Calculated properties

[r2SCAN meta-GGA] Al3RhNb2 in P6_3/mmc: nearest neighbours (Rh–Al) = 2.49 Å, nearest neighbours (Nb–Nb) = 2.80 Å
[r2SCAN meta-GGA] Y6SiS5 in C2/m: nearest neighbours (Y–Si) = 2.76 Å, nearest neighbours (Y–S) = 2.79 Å
[r2SCAN+rVV10] SnGaYBr6 in P4_2nm: nearest neighbours (Y–Br) = 2.78 Å, nearest neighbours (Sn–Br) = 2.91 Å, nearest neighbours (Ga–Br) = 3.00 Å
[r2SCAN meta-GGA] Ti6ZnTe2 in P-62m: nearest neighbours (Ti–Zn) = 2.51 Å, nearest neighbours (Ti–Te) = 2.76 Å
[r2SCAN meta-GGA] ScKCl2F2 in P4/mmm: nearest neighbours (Sc–F) = 2.01 Å, nearest neighbours (Sc–Cl) = 2.50 Å, nearest neighbours (K–Cl) = 3.30 Å
[r2SCAN meta-GGA] Ac2TlRb3O6 in C2/m: nearest neighbours (Tl–O) = 2.41 Å, nearest neighbours (Ac–O) = 2.54 Å, nearest neighbours (Rb–O) = 2.89 Å
[r2SCAN meta-GGA] AlGa6Y2 in P-3m1: nearest neighbours (Ga–Ga) = 2.62 Å, nearest neighbours (Ga–Al) = 2.63 Å, nearest neighbours (Y–Ga) = 3.11 Å
[r2SCAN meta-GGA] LuScB2O6 in R-3: nearest neighbours (B–O) = 1.38 Å, nearest neighbours (Sc–O) = 2.12 Å, nearest neighbours (Lu–O) = 2.24 Å